Computed values

InBiTeSe (P3m1), 3 + 3 superlattice by HSEsol (remark: doubtful: the gap is so narrow that the bands may be crossed or inverted) → calculated band gap 0.04 eV
BiBa₂SbO₆ (Cm), 2 + 2 superlattice by HSE06 → calculated band gap 1.34 eV
Ca2GeSiN4 (I-4) by PET-OMat-S (machine-learned potential) → formation energy -0.98 eV/atom
titanium(II) telluride (P-6m2) by LDA → calculated band gap 0.00 eV
PtIrCo₂Zr₈ (P422), 1 + 1 superlattice by PBEsol → density of states within about 0.4 eV of the Fermi level 1.250 states/eV per atom
Cu₃C (R-3c) by PBEsol → density of states within about 0.4 eV of the Fermi level 0.494 states/eV per atom
Mg2YGe2 (I4/mmm) by HLE17 → density of states within about 0.4 eV of the Fermi level 0.418 states/eV per atom
Cd₂RbCsSb₂ (P4mm) by PBEsol → bulk modulus 20 GPa
WB2 (R-3m) by vdW-DF3-opt1 (remark: doubtful: it includes the strain energy of another functional's geometry) → formation energy -0.36 eV/atom
MnCaO₂ (Pmmn), 2 + 2 superlattice by PBEsol → calculated band gap 0.15 eV
BaSrPb4 (P21/m), 2 + 2 superlattice by PBEsol → shear modulus (Hill average) 14.83 GPa, Young's modulus (Hill average) 38.75 GPa, Poisson's ratio (Hill average) 0.306, longitudinal speed of sound in a polycrystal 2.530 km/s, transverse speed of sound in a polycrystal 1.337 km/s, elastic Debye temperature 135.8 K
DyKO₂ (R-3m) by PBEsol+SOC → net magnetic moment 1.23 μB/atom
Pt₂Co₂Ru₂NbTa (Pmmm), 1 + 1 superlattice by r2SCAN → mean distance from Ta to its 12 nearest neighbours 2.704 Å
CdTi (P4/nmm) by PBEsol → formation energy -0.08 eV/atom
SnAg₂Cu₂Sc (Imm2), 1 + 1 superlattice by PET-OMat-S (machine-learned potential) → highest zone-centre vibration of the computed cell 263.1 cm⁻¹
chalcopyrite copper gallium ditelluride by HSE06 → mean electron effective mass 0.10 m_e
cubic perovskite NbBaO₃ by SCAN+rVV10 → formation energy -3.24 eV/atom
SrBaO₄ (C2/m), 1 + 1 superlattice by r2SCAN → mean electron effective mass 0.59 m_e
Pt₃Nb (I4/mmm) by SCAN+rVV10 (remark: doubtful: it includes the strain energy of another functional's geometry) → formation energy -0.80 eV/atom
TaVIr2 (P4/mmm), 4 + 4 superlattice by r2SCAN → density of states within about 0.4 eV of the Fermi level 0.901 states/eV per atom
CoIrMo₂ (P4/mmm) by PET-OMat-S (machine-learned potential) → volume 14.0 Å³/atom
ZrSeHI, sheet by LDA (remark: doubtful) → ionization energy 4.53 eV
Pt₄RhCo (Cmmm), 1 + 1 superlattice by r2SCAN → density 17.97 g/cm³, mean distance to the nearest neighbour 2.687 Å, lattice constant a 3.849 Å, lattice constant b 11.71 Å, lattice constant c 3.861 Å, mean distance from Rh to its 12 nearest neighbours 2.704 Å
Ir₂CoSi₂ (P-3m1) by r2SCAN → volume 13.2 Å³/atom